[DFT (PBEsol)] Cd2InSn in P21/m: mean distance from the Cd site to its 11 nearest neighbours = 3.208 Å